* amorphous phase of In-Ga-Zn-O with 2:3:1 cation stoichiometry, In atom (neighbours O at 2.00, 2.11, 2.13, 2.30 and 2.36 Å; nearest metal Ga at 3.03 Å; 2.39 Å from the defect) at an O vacancy (charge +2; the missing O was bonded to 2 In and 2 Ga; nearest metals Ga at 2.2 Å, In at 2.4 Å, In at 2.5 Å, Ga at 3.0 Å and Ga at 3.3 Å): HSE06 on r2SCAN geometries (remark: such values missed their lab check, which had only other elements; a learned potential made the glass) quadrupole coupling C_Q of ¹¹⁵In 223 MHz, field-gradient asymmetry η 0.55
* titanium monosilicide [#62], nickel substituting for silicon, element-rich limits at μi = μi(pure element) or where a vacancy formation energy reaches zero, other compounds neglected: RPBE on r2SCAN geometries (remark: not checked against measurements) solution energy (Ti-rich, Ni from bulk Ni) -0.76 eV, solution energy (Si-rich, Ni from bulk Ni) 0.72 eV
* diffusion of the pair of substitutional S and a vacancy on Si sites along the coincidence interface of Si-terminated CoSi2(111) with Ta-terminated WC-type TaN(0001), 7:12 coincidence cell, rotation angle 10.9°, TaN strained by -2.2% and -2.2%: r²SCAN (remark: this method missed its lab check; an idealized interface) segregation energy from the same defect in bulk CoSi2 (negative if bound) -1.89 eV
* theta-alumina, gallium substituting for aluminum paired with magnesium substituting for aluminum, charge 0, spin 1/2, on the Al site with 4 O at a mean 1.77 Å and the Al site with 6 O at a mean 1.93 Å, about C1 symmetry, nucleus: Ga with 4 O at 1.82 to 1.84 Å, part of the defect, 4.23 Å from the atom with the most spin: HSE06 (remark: HSE06, which gave the structure, may spread the hole too far; the isotropic part lacks core polarization) principal ⁶⁹Ga hyperfine value (smallest in size) -2.76 MHz, principal ⁶⁹Ga hyperfine value (middle in size) -3.33 MHz, principal ⁶⁹Ga hyperfine value (largest in size) -3.55 MHz
* amorphous phase of In-Ga-Zn-O with 3:1:1 cation stoichiometry, In atom (bonded to 5 O at 2.03 to 2.35 Å) (the lower in coupling of 2 such), pristine, quenched model 7: r²SCAN (remark: such values missed their lab check, which had only other elements; a learned potential made the glass) quadrupole coupling C_Q of ¹¹⁵In -249 MHz, field-gradient asymmetry η 0.21
* the reaction SiH(CH3)2* → Si(CH3)2* + H* on Pt(111): rev-vdW-DF2 (remark: not checked against measurements) reaction energy (each species adsorbed separately) -1.12 eV
* gallium arsenide, zinc substituting for gallium paired with the gallium vacancy, spin magnetic moments of 2 and 1 μB in charge states 0 and -1, respectively: DD-r2SCAN + one-dimensional multiphonon theory with HSE06 coupling (remark: the same atoms are lower as another defect; it has rearranged away from the named sites; one vibration describes it poorly; from an extrapolated curve; near or past the s-wave limit, so it only shows fast capture; such values missed their lab check badly, and real capture can be far faster) direct multiphonon capture cross-section at 300 K (hole capture at charge -1) 6.6e-13 cm²
* unmodified palladium (111), ordered monolayer of the thiol C12H26S (R-SH → RS* + ½ H2, R = dodecyl): optB88-vdW on rev-vdW-DF2 geometries (remark: this kind of calculation missed its lab check; r2SCAN+rVV10's magnetism here may be an artefact) packing density with the lowest energy per molecule (out of 3.81, 4.36 and 5.09) 3.81 molecules/nm²
* reaction 2 Ni(dmap)2(g) + 9/2 [AlH(CH3)2]2(g) → Ni2Al3(s) + 6 Al(CH3)3(g) + 4 CH3N(CH3)CH2C(CH3)O(g) + 13/2 H2(g), dmap: 1-dimethylamino-2-propoxide: ωB97M-V with measured sublimation enthalpies and rev-vdW-DF2's formation energy of the solid (remark: this method missed its lab check) reaction enthalpy at 298 K 1.06 eV
* H-terminated Si(001)-(2×1), loss peak (mostly the Sn-H stretch of SnH bonded to three Si) in the infrared difference spectrum (after less before, reacting groups only, field normal to the surface, 20 cm-1 line width) of the step H* + H* → H2(g) (at neighbouring atoms of two dimers in one row (Si-H and Sn-H)), cell area 2.4 nm²: r2SCAN+rVV10 (remark: not checked against measurements; the product may have lower forms) infrared intensity lost (per cell, as that of one line of the same height) 45 km/mol
* gas-phase abstraction Rh(MeCp)(chd) + H → Rh(cyclo[CH2CHCHCHCHCH])(MeCp) + H2, chd: 1,3-cyclohexadiene: ωB97X-D3(BJ) C-H distance (reacting bond in the first reactant) 1.11 Å, C-H Mayer bond order (reacting bond in the first reactant) 0.94, Hirshfeld charge on the Rh in the first reactant 0.33 e, Hirshfeld charge on the C at the reaction site in the first reactant -0.08 e
* OH-bearing amorphous InGaZnO4 in reconstructed form, with OH exchanged for F at 6.9 per nm², recoil ejection of GaF from the surface, kick along the outward normal to the group GaF as a whole with ligands that it shared with its neighbours, which has 3 Ga-O, 1 Ga-F and 1 F-In bonds to the surface and whose Ga lies 1.70 Å below the highest atom, 1.16 nm² cell at 0 K, one trajectory after a recoil of 14.17 eV, the departing fragment being the kicked atoms with any ligands that hung on them, less any that have broken away: r2SCAN molecular dynamics (remark: a learned potential made the glass) magnetic moment within the departing fragment's atomic spheres (at 9.58 fs) 0.00 μB, magnetic moment within the departing fragment's atomic spheres (at 20.52 fs) 0.00 μB, magnetic moment within the departing fragment's atomic spheres (at 32.73 fs) 0.00 μB, magnetic moment within the departing fragment's atomic spheres (at 46.6 fs) 0.00 μB, magnetic moment within the departing fragment's atomic spheres (at 61.71 fs) 0.00 μB, magnetic moment within the departing fragment's atomic spheres (at 78.16 fs) 0.00 μB
* Gd-doped antipolar orthorhombic Pbca HfO2 with 6.25% Gd on the cation sites and 1.56% charge-compensating O vacancies on the O sites, in-plane cell vectors of the polar phase's (001) plane scaled by -3% biaxial strain, own orientation of lowest energy, one special quasi-random Hf30Gd2O63 cell: r²SCAN (remark: not checked against measurements) energy relative to the polar Pca21 film -79.8 meV per formula unit
* Zn2SnO4 (P4122) with W on 3.12% of the Zn sites (7.7×10²⁰ cm⁻³), periodic array of neutral dopants, site beside 6 O, at the undoped r2SCAN lattice, site symmetry 2, no spin-orbit coupling: r²SCAN (remark: the same calculation in HSE06 missed its lab check) Fermi level above the valence band edge 2.971 eV, rise of the absorption edge 0.958 eV, optical effective mass of the electrons 0.410 m_e, unscreened plasma energy 1.61 eV
* O-terminated TiN(111) (1 ML of O on the sites of the next N layer, with H on one third of the O atoms), N atom (in C8H27HfN4; bonded to H, 2 C and Hf; donating an H bond to O; one of 3 alike) of reacted Hf(NMe2)4 (turned into C8H27HfN4 (with H3 from the slab, on O)), θ = 0.62 nm⁻²: r2SCAN ΔSCF on r2SCAN+rVV10 geometries (remark: its lab check passed, but had no case like this; an idealized termination; other products may be lower; the hole is probably overscreened in this small cell) core-level N 1s binding energy (from the Fermi level, calibrated to one measured line) 400.98 eV, core-level N 1s binding-energy shift (relative to the substrate's own line) 3.76 eV, final-state (screening) part of the N 1s shift (relative to the substrate's own line) 1.87 eV
* Al1 C1 Ta2 [#194], calcium substituting for tantalum: PBEsol on r2SCAN geometries (remark: not checked against measurements) solution energy (against bulk Ca and bulk Ta) 1.98 eV